Relaxed structures from a DFT study of an adatom of Ti on free-standing monolayer TiS3

They can include metastable forms and reference structures, such as a clean host or a free molecule. Learned potentials proposed many of the starting structures, and made any amorphous part.

A slab (S144Ti49, charge -2), relaxed in r2SCAN+rVV10:
193
Lattice="20.407 0 0 0 20.027 0 0 0 22" pbc="T T F"
S 0.001 1.473 7.724
S 3.412 1.481 7.726
S 16.995 1.482 7.724
S 0 3.51 7.677
S 3.42 3.519 7.727
S 16.986 3.52 7.728
S 0 6.481 7.718
S 3.405 6.483 7.719
S 6.807 6.475 7.74
S 10.203 6.475 7.747
S 13.6 6.475 7.741
S 17.001 6.484 7.718
S 0.001 8.518 7.702
S 3.41 8.52 7.718
S 6.811 8.512 7.736
S 10.204 8.512 7.746
S 13.598 8.512 7.735
S 16.998 8.521 7.719
S 0 11.49 7.703
S 3.409 11.488 7.718
S 6.81 11.496 7.736
S 10.203 11.497 7.746
S 13.596 11.496 7.736
S 16.997 11.489 7.718
S 0.001 13.527 7.717
S 3.406 13.525 7.719
S 6.808 13.533 7.74
S 10.204 13.533 7.747
S 13.601 13.533 7.74
S 17.002 13.526 7.72
S 0 16.497 7.679
S 3.421 16.489 7.727
S 16.986 16.49 7.726
S 0 18.535 7.723
S 3.412 18.527 7.726
S 16.995 18.527 7.727
S 6.803 1.463 7.773
S 10.204 1.466 7.775
S 13.604 1.463 7.774
S 6.809 3.5 7.763
S 10.203 3.502 7.775
S 13.598 3.499 7.763
S 6.809 16.509 7.763
S 10.203 16.507 7.775
S 13.597 16.508 7.764
S 6.803 18.545 7.774
S 10.204 18.543 7.775
S 13.605 18.545 7.773
Ti 1.697 2.508 9.214
Ti 18.709 2.507 9.213
Ti 1.697 7.505 9.22
Ti 5.095 7.499 9.234
Ti 8.5 7.495 9.25
Ti 11.908 7.495 9.25
Ti 15.313 7.499 9.234
Ti 18.71 7.505 9.22
Ti 1.697 12.503 9.22
Ti 5.094 12.509 9.234
Ti 8.5 12.513 9.25
Ti 11.907 12.513 9.25
Ti 15.313 12.509 9.234
Ti 18.71 12.504 9.22
Ti 1.698 17.501 9.214
Ti 18.71 17.501 9.214
Ti 5.085 2.492 9.261
Ti 8.497 2.484 9.277
Ti 11.91 2.484 9.277
Ti 15.322 2.492 9.261
Ti 5.085 17.516 9.261
Ti 8.497 17.524 9.277
Ti 11.91 17.524 9.277
Ti 15.322 17.516 9.261
S 1.697 5.006 10.114
S 5.097 5 10.142
S 15.31 5.001 10.142
S 18.71 5.006 10.114
S 1.699 10.004 10.11
S 5.103 10.004 10.124
S 8.504 10.004 10.135
S 11.903 10.004 10.135
S 15.305 10.004 10.124
S 18.709 10.004 10.11
S 1.697 15.002 10.114
S 5.097 15.008 10.142
S 15.31 15.008 10.142
S 18.71 15.002 10.114
S 1.752 20.017 10.113
S 18.655 20.018 10.112
S 8.502 4.994 10.153
S 11.904 4.994 10.153
S 8.503 15.014 10.153
S 11.905 15.014 10.153
S 5.063 20.018 10.192
S 8.496 20.018 10.181
S 11.911 20.018 10.181
S 15.344 20.018 10.192
S 0 2.529 10.943
S 0 17.479 10.944
S 3.382 2.514 11
S 6.786 2.495 11.029
S 10.204 2.493 11.036
S 13.621 2.495 11.029
S 17.025 2.514 11
S 0 7.514 10.971
S 3.399 7.508 10.984
S 6.797 7.502 11.004
S 10.204 7.501 11.011
S 13.611 7.502 11.004
S 17.008 7.507 10.984
S 0 12.495 10.971
S 3.399 12.501 10.984
S 6.797 12.507 11.004
S 10.204 12.508 11.011
S 13.611 12.507 11.005
S 17.008 12.501 10.984
S 3.383 17.494 11.001
S 6.786 17.513 11.029
S 10.203 17.515 11.036
S 13.621 17.514 11.029
S 17.024 17.494 11
Ti 0 20.018 11.82
Ti 0 5.001 11.921
Ti 3.356 4.991 11.911
Ti 6.781 4.997 11.906
Ti 10.204 4.997 11.914
Ti 13.627 4.997 11.906
Ti 17.051 4.991 11.911
Ti 0 10.004 11.896
Ti 3.38 10.004 11.888
Ti 6.791 10.004 11.892
Ti 10.204 10.004 11.898
Ti 13.617 10.004 11.892
Ti 17.028 10.004 11.889
Ti 0 15.007 11.921
Ti 3.357 15.017 11.911
Ti 6.781 15.012 11.906
Ti 10.204 15.012 11.914
Ti 13.626 15.012 11.906
Ti 17.051 15.018 11.912
Ti 6.75 20.018 11.928
Ti 10.204 20.018 11.937
Ti 13.657 20.018 11.928
Ti 3.281 20.018 12.006
Ti 17.126 20.019 12.006
S 1.645 1.351 13.324
S 18.762 1.352 13.325
S 1.696 6.1 13.329
S 18.71 6.101 13.328
S 1.696 13.908 13.328
S 18.711 13.909 13.329
S 1.645 18.657 13.325
S 18.76 18.659 13.324
S 8.487 1.007 13.433
S 11.92 1.008 13.433
S 1.675 3.97 13.429
S 5.087 3.979 13.406
S 8.496 3.983 13.415
S 11.911 3.983 13.415
S 15.32 3.979 13.406
S 18.731 3.971 13.43
S 5.085 6.015 13.406
S 8.496 6.019 13.411
S 11.911 6.019 13.41
S 15.322 6.015 13.406
S 1.698 8.967 13.38
S 5.094 8.986 13.391
S 8.499 8.986 13.398
S 11.908 8.986 13.398
S 15.313 8.986 13.391
S 18.709 8.968 13.381
S 1.698 11.04 13.381
S 5.095 11.022 13.39
S 8.5 11.022 13.398
S 11.909 11.022 13.398
S 15.314 11.022 13.391
S 18.709 11.041 13.379
S 5.085 13.994 13.407
S 8.496 13.99 13.41
S 11.911 13.99 13.411
S 15.322 13.994 13.406
S 1.677 16.036 13.431
S 5.088 16.029 13.405
S 8.496 16.025 13.415
S 11.911 16.026 13.415
S 15.32 16.029 13.406
S 18.732 16.039 13.429
S 8.487 19.001 13.433
S 11.92 19.001 13.433
S 5.066 1.007 13.451
S 15.341 1.008 13.452
S 5.065 19.001 13.452
S 15.341 19.002 13.451
Ti -0.001 20.017 14.323

A slab (S144Ti49, charge -2, net moment 2 μB), relaxed in r2SCAN+rVV10:
193
Lattice="20.407 0 0 0 20.027 0 0 0 22" pbc="T T F"
S 0 1.481 7.707
S 3.417 1.484 7.72
S 16.99 1.485 7.719
S 0 3.517 7.672
S 3.426 3.522 7.726
S 16.981 3.522 7.727
S 0 6.485 7.715
S 3.407 6.485 7.716
S 6.808 6.476 7.739
S 10.203 6.476 7.746
S 13.598 6.476 7.739
S 17 6.485 7.716
S 0 8.521 7.701
S 3.412 8.521 7.716
S 6.812 8.513 7.734
S 10.204 8.512 7.745
S 13.596 8.512 7.734
S 16.996 8.522 7.717
S 0 11.487 7.701
S 3.411 11.487 7.716
S 6.811 11.496 7.734
S 10.203 11.497 7.745
S 13.595 11.496 7.735
S 16.995 11.487 7.716
S 0 13.523 7.714
S 3.407 13.523 7.716
S 6.809 13.533 7.739
S 10.204 13.533 7.746
S 13.599 13.533 7.738
S 17.001 13.524 7.717
S 0 16.492 7.673
S 3.426 16.487 7.726
S 16.981 16.487 7.726
S 0 18.528 7.708
S 3.417 18.524 7.721
S 16.99 18.524 7.721
S 6.805 1.463 7.774
S 10.204 1.466 7.776
S 13.603 1.463 7.775
S 6.811 3.5 7.765
S 10.203 3.502 7.776
S 13.596 3.499 7.765
S 6.811 16.509 7.765
S 10.203 16.507 7.776
S 13.596 16.509 7.766
S 6.804 18.545 7.775
S 10.204 18.542 7.776
S 13.603 18.545 7.775
Ti 1.702 2.516 9.204
Ti 18.705 2.516 9.204
Ti 1.7 7.508 9.217
Ti 5.099 7.501 9.232
Ti 8.502 7.496 9.25
Ti 11.905 7.496 9.25
Ti 15.308 7.501 9.233
Ti 18.707 7.508 9.217
Ti 1.7 12.501 9.217
Ti 5.099 12.508 9.232
Ti 8.502 12.513 9.25
Ti 11.905 12.513 9.25
Ti 15.308 12.508 9.233
Ti 18.707 12.501 9.217
Ti 1.702 17.492 9.205
Ti 18.705 17.492 9.205
Ti 5.092 2.495 9.262
Ti 8.5 2.486 9.279
Ti 11.907 2.486 9.279
Ti 15.315 2.495 9.262
Ti 5.092 17.514 9.263
Ti 8.5 17.523 9.279
Ti 11.907 17.523 9.279
Ti 15.315 17.514 9.263
S 1.699 5.005 10.113
S 5.099 4.998 10.143
S 15.308 4.998 10.143
S 18.708 5.005 10.113
S 1.7 10.004 10.11
S 5.104 10.004 10.124
S 8.504 10.004 10.136
S 11.903 10.004 10.136
S 15.303 10.004 10.124
S 18.707 10.004 10.111
S 1.699 15.004 10.112
S 5.099 15.01 10.143
S 15.308 15.01 10.143
S 18.708 15.004 10.112
S 1.743 20.017 10.096
S 18.665 20.018 10.097
S 8.503 4.992 10.155
S 11.904 4.992 10.155
S 8.503 15.016 10.155
S 11.904 15.016 10.155
S 5.055 20.018 10.196
S 8.493 20.018 10.182
S 11.913 20.018 10.182
S 15.352 20.018 10.195
S 0 2.526 10.928
S 0 17.482 10.929
S 3.383 2.508 11.002
S 6.788 2.491 11.034
S 10.204 2.489 11.043
S 13.619 2.491 11.034
S 17.025 2.508 11.002
S 0 7.514 10.969
S 3.4 7.507 10.983
S 6.797 7.501 11.006
S 10.204 7.499 11.014
S 13.61 7.501 11.006
S 17.007 7.507 10.983
S 0 12.495 10.969
S 3.4 12.501 10.983
S 6.797 12.508 11.006
S 10.204 12.509 11.014
S 13.61 12.508 11.006
S 17.007 12.502 10.983
S 3.383 17.5 11.002
S 6.788 17.518 11.035
S 10.203 17.519 11.043
S 13.619 17.518 11.035
S 17.024 17.5 11.002
Ti 0 20.017 11.733
Ti 0 5.018 11.911
Ti 3.365 5 11.907
Ti 6.786 5 11.909
Ti 10.204 4.999 11.918
Ti 13.621 5 11.909
Ti 17.043 4.999 11.907
Ti 0 10.004 11.892
Ti 3.385 10.004 11.887
Ti 6.794 10.004 11.894
Ti 10.204 10.004 11.901
Ti 13.613 10.004 11.894
Ti 17.022 10.004 11.888
Ti 0 14.99 11.911
Ti 3.365 15.008 11.907
Ti 6.786 15.008 11.91
Ti 10.204 15.009 11.918
Ti 13.621 15.009 11.91
Ti 17.043 15.009 11.907
Ti 6.767 20.018 11.932
Ti 10.203 20.018 11.942
Ti 13.64 20.018 11.932
Ti 3.315 20.018 12.001
Ti 17.092 20.018 12.001
S 1.615 1.351 13.293
S 18.792 1.351 13.293
S 1.7 6.106 13.332
S 18.707 6.106 13.332
S 1.699 13.902 13.33
S 18.708 13.902 13.33
S 1.616 18.656 13.295
S 18.79 18.657 13.296
S 8.485 1.009 13.439
S 11.922 1.009 13.438
S 1.671 3.997 13.43
S 5.085 3.983 13.407
S 8.495 3.986 13.42
S 11.911 3.986 13.421
S 15.322 3.983 13.407
S 18.736 3.996 13.43
S 5.087 6.019 13.409
S 8.496 6.021 13.415
S 11.911 6.021 13.415
S 15.321 6.019 13.409
S 1.698 8.972 13.383
S 5.094 8.987 13.393
S 8.499 8.986 13.402
S 11.908 8.987 13.402
S 15.313 8.987 13.393
S 18.709 8.972 13.384
S 1.698 11.036 13.384
S 5.094 11.022 13.392
S 8.499 11.022 13.402
S 11.908 11.022 13.402
S 15.313 11.023 13.392
S 18.709 11.036 13.384
S 5.086 13.99 13.409
S 8.496 13.987 13.415
S 11.911 13.987 13.415
S 15.321 13.99 13.409
S 1.671 16.01 13.431
S 5.085 16.026 13.406
S 8.495 16.023 13.421
S 11.912 16.023 13.421
S 15.322 16.026 13.406
S 18.736 16.011 13.431
S 8.485 19 13.438
S 11.922 19 13.439
S 5.057 1.01 13.451
S 15.35 1.01 13.451
S 5.056 18.999 13.452
S 15.35 18.999 13.452
Ti 0 20.016 14.328

A slab (S144Ti49, charge -2, net moment 4 μB), relaxed in r2SCAN+rVV10:
193
Lattice="20.407 0 0 0 20.027 0 0 0 22" pbc="T T F"
S 0 1.479 8.125
S 3.399 1.482 8.113
S 6.8 1.479 8.113
S 10.204 1.478 8.111
S 13.607 1.478 8.114
S 17.007 1.482 8.113
S 0 3.516 8.099
S 3.405 3.519 8.112
S 6.802 3.516 8.115
S 10.204 3.515 8.113
S 13.605 3.515 8.115
S 17.002 3.519 8.112
S 0 6.483 8.104
S 3.402 6.483 8.104
S 6.803 6.483 8.106
S 10.204 6.483 8.107
S 13.605 6.483 8.107
S 17.005 6.483 8.105
S 0 8.519 8.104
S 3.402 8.519 8.105
S 6.803 8.519 8.106
S 10.203 8.519 8.106
S 13.604 8.519 8.106
S 17.005 8.519 8.104
S 0 11.486 8.099
S 3.406 11.483 8.112
S 6.803 11.487 8.114
S 10.204 11.487 8.114
S 13.605 11.486 8.115
S 17.002 11.483 8.113
S 0 13.523 8.126
S 3.4 13.52 8.114
S 6.8 13.523 8.114
S 10.203 13.524 8.112
S 13.606 13.523 8.113
S 17.007 13.52 8.113
S 0 16.498 8.106
S 3.411 16.498 8.087
S 6.796 16.498 8.107
S 10.203 16.497 8.102
S 13.611 16.498 8.108
S 16.997 16.497 8.088
S 0 18.531 8.105
S 3.411 18.532 8.088
S 6.796 18.531 8.108
S 10.204 18.531 8.102
S 13.612 18.531 8.108
S 16.997 18.531 8.087
Ti 1.705 2.509 9.614
Ti 5.103 2.5 9.62
Ti 8.504 2.496 9.618
Ti 11.903 2.496 9.618
Ti 15.304 2.5 9.62
Ti 18.702 2.509 9.613
Ti 1.701 7.501 9.611
Ti 5.102 7.501 9.613
Ti 8.504 7.501 9.613
Ti 11.904 7.501 9.613
Ti 15.305 7.501 9.613
Ti 18.706 7.501 9.611
Ti 1.706 12.493 9.613
Ti 5.104 12.502 9.62
Ti 8.504 12.506 9.618
Ti 11.903 12.506 9.618
Ti 15.303 12.502 9.62
Ti 18.702 12.494 9.614
Ti 1.739 17.515 9.589
Ti 5.098 17.515 9.626
Ti 8.501 17.515 9.614
Ti 11.907 17.515 9.614
Ti 15.309 17.514 9.626
Ti 18.668 17.515 9.59
S 5.104 0.002 10.512
S 15.304 0.001 10.512
S 1.701 5.002 10.509
S 5.101 5 10.51
S 8.503 5 10.508
S 11.904 5 10.508
S 15.307 5.001 10.51
S 18.706 5.003 10.509
S 1.701 9.999 10.509
S 5.101 10.001 10.51
S 8.503 10.002 10.508
S 11.904 10.002 10.508
S 15.306 10.002 10.511
S 18.706 10 10.509
S 1.718 15.011 10.518
S 5.104 15.001 10.512
S 8.504 15.006 10.505
S 11.904 15.005 10.505
S 15.303 15 10.512
S 18.691 15.011 10.519
S 1.716 20.018 10.519
S 8.503 20.023 10.505
S 11.903 20.023 10.505
S 18.69 20.018 10.518
S 0 2.53 11.372
S 3.398 2.502 11.385
S 6.802 2.501 11.384
S 10.204 2.499 11.382
S 13.606 2.501 11.384
S 17.009 2.502 11.385
S 0 7.501 11.375
S 3.402 7.501 11.379
S 6.803 7.501 11.38
S 10.204 7.501 11.38
S 13.605 7.501 11.38
S 17.005 7.501 11.379
S 0.001 12.471 11.372
S 3.398 12.5 11.385
S 6.802 12.501 11.384
S 10.204 12.503 11.382
S 13.605 12.501 11.384
S 17.009 12.5 11.386
S 0.001 17.515 11.383
S 3.401 17.515 11.396
S 6.807 17.514 11.382
S 10.204 17.514 11.377
S 13.6 17.514 11.382
S 17.006 17.514 11.397
Ti -0.002 0.11 12.242
Ti 0.003 14.889 12.242
Ti 3.423 0.001 12.277
Ti 6.807 -0.001 12.273
Ti 13.601 -0.001 12.273
Ti 16.985 0.002 12.278
Ti 0 5.011 12.283
Ti 3.4 5.003 12.279
Ti 6.803 5.001 12.274
Ti 10.204 5 12.274
Ti 13.605 5.001 12.274
Ti 17.008 5.004 12.279
Ti 0 9.991 12.283
Ti 3.4 9.998 12.279
Ti 6.803 10.001 12.274
Ti 10.204 10.002 12.274
Ti 13.604 10.001 12.275
Ti 17.008 9.999 12.279
Ti 3.422 15 12.278
Ti 6.807 15.003 12.273
Ti 10.203 15.009 12.269
Ti 13.6 15.003 12.273
Ti 16.985 15.001 12.277
Ti 10.204 20.02 12.269
Ti 0.001 17.514 13.66
S 5.108 1.012 13.797
S 8.507 1.011 13.784
S 11.899 1.012 13.783
S 15.298 1.012 13.798
S 1.674 1.065 13.8
S 18.734 1.064 13.804
S 1.701 3.985 13.788
S 5.103 3.982 13.781
S 8.503 3.982 13.781
S 11.905 3.982 13.782
S 15.306 3.982 13.78
S 18.706 3.984 13.786
S 1.701 6.032 13.777
S 5.102 6.018 13.782
S 8.503 6.018 13.779
S 11.903 6.018 13.778
S 15.304 6.018 13.782
S 18.706 6.031 13.778
S 1.701 8.97 13.777
S 5.103 8.983 13.782
S 8.504 8.984 13.779
S 11.904 8.984 13.779
S 15.305 8.983 13.781
S 18.706 8.969 13.776
S 1.701 11.017 13.786
S 5.102 11.019 13.78
S 8.503 11.02 13.782
S 11.904 11.02 13.781
S 15.305 11.019 13.782
S 18.707 11.016 13.789
S 1.674 13.937 13.805
S 18.733 13.936 13.8
S 5.109 13.989 13.797
S 8.507 13.99 13.783
S 11.9 13.991 13.784
S 15.298 13.989 13.796
S 5.129 16.023 13.78
S 8.509 16.025 13.777
S 11.898 16.026 13.777
S 15.278 16.023 13.78
S 5.129 19.005 13.778
S 8.51 19.003 13.776
S 11.899 19.004 13.777
S 15.278 19.005 13.779
S 1.784 16.019 13.912
S 18.625 16.017 13.912
S 1.784 19.01 13.913
S 18.623 19.009 13.913

A slab (S144Ti49, net moment 2 μB), relaxed in r2SCAN+rVV10:
193
Lattice="20.407 0 0 0 20.027 0 0 0 22" pbc="T T F"
S 0.001 1.486 6.805
S 3.415 1.493 6.812
S 6.807 1.48 6.84
S 10.197 1.479 6.844
S 13.587 1.498 6.818
S 16.99 1.487 6.823
S 0.001 3.521 6.822
S 3.414 3.528 6.827
S 6.808 3.515 6.838
S 10.2 3.514 6.84
S 13.595 3.532 6.842
S 17.003 3.52 6.839
S 10.184 16.484 6.849
S 13.591 16.478 6.846
S 16.991 16.482 6.846
S 0.006 18.521 6.827
S 10.189 18.519 6.846
S 13.591 18.513 6.842
S 16.989 18.517 6.827
S 0.004 6.497 6.86
S 3.407 6.504 6.851
S 6.814 6.493 6.856
S 10.22 6.486 6.867
S 13.62 6.491 6.868
S 17.013 6.489 6.87
S 0.004 8.531 6.868
S 3.409 8.538 6.862
S 6.819 8.527 6.857
S 10.224 8.52 6.866
S 13.622 8.524 6.882
S 17.013 8.523 6.877
S 3.388 11.499 6.876
S 6.796 11.492 6.867
S 10.205 11.484 6.87
S 13.613 11.485 6.876
S 17.01 11.488 6.889
S 20.401 11.494 6.89
S 3.393 13.533 6.879
S 6.803 13.526 6.868
S 10.212 13.518 6.868
S 13.616 13.518 6.881
S 17.009 13.521 6.884
S 20.402 13.527 6.883
S 0 16.486 6.854
S 3.388 16.493 6.861
S 6.786 16.493 6.855
S 3.393 18.526 6.857
S 6.789 18.528 6.855
Ti 1.716 2.502 8.309
Ti 5.111 2.501 8.337
Ti 8.501 2.497 8.347
Ti 11.89 2.499 8.342
Ti 15.283 2.505 8.326
Ti 18.713 2.485 8.314
Ti 11.884 17.498 8.345
Ti 15.289 17.508 8.339
Ti 18.703 17.516 8.315
Ti 1.708 7.513 8.359
Ti 5.113 7.512 8.354
Ti 8.514 7.505 8.361
Ti 11.917 7.502 8.373
Ti 15.317 7.5 8.38
Ti 18.713 7.504 8.37
Ti 1.694 12.517 8.386
Ti 5.099 12.513 8.37
Ti 8.504 12.506 8.366
Ti 11.908 12.5 8.373
Ti 15.311 12.505 8.388
Ti 18.705 12.512 8.392
Ti 1.695 17.521 8.356
Ti 5.094 17.514 8.359
Ti 8.489 17.509 8.354
S 1.728 0.012 9.185
S 15.223 0.009 9.169
S 1.72 5.002 9.22
S 5.117 5.003 9.233
S 8.517 4.998 9.245
S 18.717 4.986 9.244
S 5.091 20.023 9.238
S 8.487 20.015 9.241
S 11.876 20.007 9.225
S 18.693 19.994 9.173
S 11.918 4.994 9.253
S 15.316 4.983 9.257
S 1.7 10.011 9.271
S 5.105 10.01 9.26
S 8.51 10.004 9.26
S 11.915 9.997 9.271
S 15.316 9.996 9.28
S 18.709 10.001 9.281
S 1.687 15.031 9.272
S 5.093 15.017 9.261
S 8.496 15.009 9.255
S 11.901 15.003 9.257
S 15.307 15.02 9.267
S 18.701 15.025 9.272
S 0.001 2.477 10.081
S 3.398 2.499 10.096
S 6.8 2.494 10.114
S 10.201 2.489 10.116
S 13.6 2.481 10.108
S 17.014 2.462 10.109
S 0.009 7.491 10.136
S 3.412 7.506 10.123
S 6.811 7.503 10.125
S 10.212 7.496 10.134
S 13.619 7.483 10.146
S 17.023 7.479 10.146
S 3.401 12.517 10.143
S 6.802 12.51 10.134
S 10.203 12.504 10.136
S 13.606 12.503 10.145
S 3.384 17.529 10.128
S 6.792 17.517 10.127
S 10.195 17.508 10.121
S 13.596 17.51 10.109
S 17.025 17.535 10.119
S 20.369 17.56 10.135
S 17.01 12.514 10.161
S 20.402 12.522 10.161
Ti 0.047 0.016 10.897
Ti 16.912 19.969 10.852
Ti 0.056 4.99 10.972
Ti 3.429 5.009 11
Ti 6.814 5.002 11.011
Ti 10.207 4.992 11.02
Ti 13.602 4.964 11.015
Ti 17.024 4.956 11.003
Ti 0.005 10.006 11.044
Ti 3.407 10.01 11.03
Ti 6.808 10.006 11.026
Ti 10.209 10 11.032
Ti 13.613 9.992 11.047
Ti 3.396 15.023 11.032
Ti 6.798 15.011 11.025
Ti 10.198 15.004 11.023
Ti 13.6 15.006 11.031
Ti 17 15.03 11.048
Ti 20.397 15.044 11.047
Ti 3.396 20.02 11.002
Ti 6.788 20.01 11.014
Ti 10.179 19.996 11.01
Ti 13.549 19.988 10.972
Ti 17.01 9.994 11.052
S 15.41 18.904 12.421
S 18.626 0.434 12.468
S 1.666 1.024 12.469
S 5.084 1.015 12.501
S 8.485 1.003 12.506
S 11.869 0.996 12.482
S 15.312 3.893 12.537
S 18.892 3.888 12.483
S 1.767 3.98 12.489
S 5.129 3.982 12.501
S 8.515 3.975 12.513
S 11.915 3.964 12.525
S 1.692 6.011 12.499
S 5.103 6.016 12.516
S 8.509 6.01 12.522
S 11.923 5.998 12.515
S 15.352 5.973 12.535
S 1.715 8.989 12.536
S 5.11 8.989 12.526
S 8.504 8.984 12.527
S 11.904 8.98 12.541
S 15.312 8.952 12.529
S 18.722 8.975 12.541
S 1.709 11.023 12.539
S 5.109 11.023 12.53
S 8.507 11.018 12.53
S 11.906 11.015 12.535
S 18.709 11.015 12.547
S 1.691 14.015 12.532
S 5.093 14.003 12.532
S 8.497 13.994 12.528
S 11.901 13.995 12.533
S 15.302 13.974 12.508
S 1.708 16.049 12.543
S 5.107 16.038 12.525
S 8.501 16.028 12.521
S 11.892 16.028 12.518
S 18.697 16.13 12.492
S 1.573 19.023 12.483
S 5.052 19.008 12.523
S 8.485 18.995 12.526
S 11.922 18.99 12.521
S 15.215 0.931 12.551
S 18.663 5.923 12.577
S 15.307 10.999 12.557
S 18.701 14.091 12.595
S 15.286 16.02 12.557
Ti 17.151 2.3 13.115
S 17.144 2.409 15.195

A slab (S144Ti49, net moment 2 μB), relaxed in HSE06:
193
Lattice="20.373 0 0 0 20.0266 0 0 0 22" pbc="T T F"
S -0.001 1.485 6.796
S 3.409 1.493 6.8
S 6.798 1.48 6.83
S 10.181 1.483 6.828
S 13.565 1.503 6.805
S 16.961 1.493 6.806
S 0.002 3.511 6.809
S 3.408 3.518 6.816
S 6.795 3.505 6.826
S 10.176 3.509 6.823
S 13.567 3.529 6.811
S 16.978 3.518 6.818
S 0.003 6.5 6.841
S 3.4 6.507 6.831
S 6.801 6.497 6.836
S 10.201 6.492 6.843
S 13.597 6.496 6.847
S 16.985 6.494 6.848
S 0.003 8.525 6.849
S 3.401 8.531 6.844
S 6.803 8.522 6.838
S 10.202 8.517 6.845
S 6.781 11.497 6.85
S 10.184 11.487 6.848
S 6.787 13.522 6.85
S 10.19 13.512 6.846
S 6.772 16.498 6.843
S 10.163 16.487 6.832
S 13.564 16.48 6.815
S 16.967 16.485 6.829
S 20.369 16.496 6.847
S 3.381 18.523 6.844
S 6.777 18.523 6.843
S 10.172 18.513 6.831
S 13.566 18.506 6.826
S 16.959 18.51 6.807
S 20.369 18.521 6.82
S 13.598 8.52 6.859
S 16.985 8.519 6.857
S 3.382 11.505 6.86
S 13.589 11.487 6.853
S 16.983 11.49 6.868
S 20.368 11.5 6.87
S 3.385 13.529 6.862
S 13.59 13.512 6.858
S 16.98 13.514 6.862
S 20.367 13.524 6.865
S 3.379 16.499 6.851
Ti 1.712 2.495 8.283
Ti 5.103 2.496 8.31
Ti 8.491 2.491 8.321
Ti 11.873 2.496 8.307
Ti 15.254 2.509 8.286
Ti 18.676 2.481 8.285
Ti 1.704 7.511 8.326
Ti 5.103 7.51 8.322
Ti 8.499 7.504 8.326
Ti 11.895 7.503 8.335
Ti 15.29 7.5 8.343
Ti 18.68 7.502 8.337
Ti 5.088 12.514 8.339
Ti 8.487 12.506 8.333
Ti 11.885 12.499 8.335
Ti 15.283 12.503 8.349
Ti 1.686 17.526 8.331
Ti 5.085 17.516 8.332
Ti 8.479 17.511 8.327
Ti 11.867 17.499 8.313
Ti 15.258 17.503 8.301
Ti 18.661 17.524 8.296
Ti 1.689 12.518 8.354
Ti 18.673 12.511 8.357
S 15.213 0.007 9.113
S 1.723 0.013 9.167
S 1.716 5.001 9.189
S 5.109 5.002 9.202
S 8.501 4.998 9.211
S 11.896 5 9.212
S 15.294 4.989 9.218
S 18.685 4.984 9.21
S 1.696 10.01 9.238
S 5.094 10.009 9.228
S 8.492 10.003 9.226
S 11.892 9.995 9.234
S 15.289 9.995 9.244
S 18.678 9.999 9.245
S 1.681 15.032 9.244
S 5.082 15.016 9.233
S 8.48 15.006 9.223
S 11.878 14.994 9.217
S 15.282 15.009 9.225
S 18.668 15.025 9.24
S 5.08 20.021 9.215
S 8.467 20.013 9.221
S 11.832 20.01 9.188
S 18.653 20 9.159
S 20.368 2.481 10.038
S 3.391 2.501 10.055
S 6.79 2.498 10.072
S 10.194 2.496 10.072
S 13.581 2.5 10.058
S 16.973 2.473 10.064
S 0.009 7.49 10.09
S 3.405 7.504 10.078
S 6.798 7.502 10.08
S 10.193 7.497 10.086
S 13.594 7.484 10.097
S 16.993 7.479 10.1
S 3.392 12.516 10.1
S 6.789 12.508 10.091
S 10.185 12.5 10.089
S 13.581 12.498 10.095
S 16.98 12.51 10.113
S 20.365 12.52 10.116
S 3.377 17.527 10.087
S 6.782 17.512 10.085
S 10.187 17.5 10.077
S 13.578 17.491 10.063
S 16.974 17.532 10.078
S 20.329 17.56 10.095
Ti 16.809 19.985 10.825
Ti 0.01 0.024 10.874
Ti 0.05 4.983 10.931
Ti 16.996 4.942 10.962
Ti 3.422 5.006 10.956
Ti 6.804 4.999 10.967
Ti 10.191 4.987 10.971
Ti 13.576 4.955 10.958
Ti 0.004 10.006 10.999
Ti 3.4 10.009 10.987
Ti 6.795 10.006 10.982
Ti 10.189 9.999 10.985
Ti 13.586 9.992 10.996
Ti 16.982 9.994 11.003
Ti 3.387 15.026 10.992
Ti 6.788 15.013 10.984
Ti 10.183 15.005 10.977
Ti 13.575 15.006 10.976
Ti 16.966 15.031 10.999
Ti 20.357 15.048 11.005
Ti 3.384 20.021 10.962
Ti 6.793 20.009 10.973
Ti 10.216 19.993 10.976
Ti 13.551 19.976 10.954
S 18.613 0.443 12.412
S 1.671 1.019 12.419
S 5.08 1.009 12.445
S 8.479 0.994 12.448
S 18.86 3.893 12.427
S 1.763 3.98 12.428
S 5.118 3.985 12.443
S 1.686 6.001 12.44
S 11.909 5.985 12.449
S 15.275 13.983 12.446
S 11.876 16.025 12.45
S 18.657 16.12 12.437
S 15.427 18.925 12.445
S 1.568 19.03 12.426
S 11.847 0.985 12.472
S 15.286 3.896 12.479
S 8.5 3.976 12.452
S 11.893 3.961 12.452
S 15.327 5.943 12.478
S 18.629 5.918 12.503
S 5.096 6.01 12.455
S 8.5 6.002 12.46
S 1.709 8.992 12.477
S 5.098 8.993 12.468
S 8.488 8.988 12.468
S 11.883 8.983 12.478
S 15.283 8.96 12.468
S 18.687 8.982 12.484
S 1.704 11.017 12.481
S 5.099 11.018 12.471
S 8.493 11.013 12.471
S 11.885 11.008 12.473
S 15.28 10.989 12.499
S 18.676 11.01 12.485
S 1.683 14.022 12.475
S 5.082 14.009 12.475
S 8.482 13.999 12.468
S 11.881 14 12.47
S 18.665 14.092 12.531
S 1.7 16.047 12.489
S 5.097 16.034 12.47
S 8.49 16.024 12.464
S 15.252 16.011 12.494
S 5.037 19.013 12.466
S 8.462 18.999 12.466
S 11.873 18.991 12.513
S 15.21 0.92 12.566
Ti 17.144 2.306 13.137
S 17.155 2.49 15.204
